DFT results

MACE-MPA-0+D3(BJ) (machine-learned potential) gives Ca₂AsPS₆ [R3, No. 146] ((0001) biaxial strain, ε = -0.5%) a lowest zone-center optical phonon frequency (negative if imaginary) of 58.09 cm-1.
DFT (r2SCAN) gives Ta2PdSi2 [Immm] a lowest zone-center optical phonon frequency (negative if imaginary) of 76.91 cm-1.